Simulation summary

Task: estimate the PBE0-D3(BJ)//ωB97X-D3(BJ) result for O⁻ production by DEA to gas-phase NbOF with NbF as the neutral fragment (remark: not checked against measurements).
Answer: 0 K thermochemical threshold energy 5.89 eV

Task: estimate the B2GP-PLYP-D3(BJ)//ωB97X-D3(BJ) result for the gas-phase dissociative electron attachment e⁻ + SiF2(OSiMe3) → SiF2⁻ + OSiMe3 (remark: not checked against measurements).
Answer: 0 K thermochemical threshold energy 3.56 eV

Q: What does B2GP-PLYP-D3(BJ)//ωB97X-D3(BJ) give for the gas-phase dissociative ionization e⁻ + MoCpCl(CO) → MoCpCl + CO⁺ + 2 e⁻ (remark: not checked against measurements)?
A: The 0 K thermochemical threshold energy is 15.48 eV.

Q: What does B2GP-PLYP-D3(BJ)//ωB97X-D3(BJ) give for the gas-phase dissociative electron attachment e⁻ + MoCl2(NMe2) → MoCl2 + NMe2⁻ (remark: not checked against measurements)?
A: The 0 K thermochemical threshold energy is 3.09 eV.

Task: estimate the r2SCAN-D4//ωB97X-D3(BJ) result for electron-impact ion-pair formation of Be⁺ and Br⁻ from gas-phase BeBr (remark: not checked against measurements).
Answer: 0 K thermochemical threshold energy 9.08 eV

Q: What does r2SCAN-D4//ωB97X-D3(BJ) give for the gas-phase electron-impact dissociative ionization CBr + e⁻ → Br⁺ + C + 2e⁻ (remark: not checked against measurements)?
A: The 0 K thermochemical threshold energy is 15.40 eV.

Q: What does B2GP-PLYP-D3(BJ)//ωB97X-D3(BJ) give for the gas-phase dissociative ionization e⁻ + ZrCl(OMe) → Zr(OMe) + Cl⁺ + 2 e⁻ (remark: not checked against measurements; a ground state's spin is unsure; spin-contaminated)?
A: The 0 K thermochemical threshold energy is 18.07 eV.

Q: What does ωB97M-V//ωB97X-D3(BJ) give for the gas-phase dissociative ionization e⁻ + Si(vinyl)3 → Si(vinyl)2 + C2H3⁺ + 2 e⁻ (remark: not checked against measurements)?
A: The 0 K thermochemical threshold energy is 11.30 eV.

Q: What does CCSD(T)//ωB97X-D3(BJ) give for the gas-phase dissociative ionization e⁻ + VO(OMe)2 → VO(OMe) + OCH3⁺ (rearranged) + 2 e⁻ (remark: not checked against measurements; some of this molecule's thresholds have a large triples correction)?
A: The 0 K thermochemical threshold energy is 11.80 eV.

Q: What does ωB97M-V//ωB97X-D3(BJ) give for the dissociative (e,2e) reaction of gas-phase CH2FCN leading to atomic N and rearranged CH2FC⁺ (parent molecule: fluoroacetonitrile)?
A: The 0 K thermochemical threshold energy is 15.42 eV.

Q: What does ωB97M-V//ωB97X-D3(BJ) give for dissociative ionization of gaseous HfCl3(O2CH) to HfCl3⁺ + O2CH + 2e⁻ by electron impact (remark: not checked against measurements)?
A: The 0 K thermochemical threshold energy is 13.46 eV.

Q: What does PBE0-D3(BJ)//ωB97X-D3(BJ) give for the gas-phase ion-pair dissociation e⁻ + ZnCl2(NH3) → ZnCl(NH3)⁺ + Cl⁻ + e⁻ (remark: not checked against measurements)?
A: The 0 K thermochemical threshold energy is 7.19 eV.